Computed values

PBEsol on HSE06 geometries predicts that a Pt-for-Al substitution (Pt_Al) in wurtzite AlN (charge -1, spin 1, about Cs symmetry, nucleus: Al with 4 N at 1.89 to 1.90 Å, 4.95 Å from the atom with the most spin) has a quadrupole coupling eQVzz/h of ²⁷Al of 1.33 MHz and a net spin on the atom (in its Voronoi cell) of 0.008 electrons.